First-principles data

Formula; System; Theory; Remark; Result
beta-Si3N4; silicon-site cadmium, defect charge -2, conc. 1E20 cm-3, w/o free-carrier scattering, directional avg.; r²SCAN + T-matrix and Boltzmann transport; "this method missed its lab check on dopants that give free carriers; the defect's scattering is probably a little low; this method makes the pure crystal's conductivity far too high; a defect's relative effect may be much too large"; reduction of the lattice thermal conductivity at 300 K 74 %
GaSb-I; gallium-site sodium, charge state -2, off-site Na (interstitial–vacancy-like), free-carrier scattering neglected, defect concentration 1×10²⁰ cm⁻³; r²SCAN + T-matrix and Boltzmann transport; "this method missed its lab check on dopants that give free carriers; the defect's scattering is probably a little low"; "reduction of the lattice thermal conductivity at 300 K 68 %; added thermal resistivity at 300 K 59 m K/kW"